Computed values

NaPdO6Br [P312] was studied in GGA-PBEsol, where its elastic constant C33 equals 49.34 GPa, its elastic constant C44 equals 17.15 GPa, its Poisson's ratio (Hill average) equals 0.274, its longitudinal speed of sound in a polycrystal equals 4.923 km/s, its transverse speed of sound in a polycrystal equals 2.747 km/s and its elastic Debye temperature equals 393.1 K.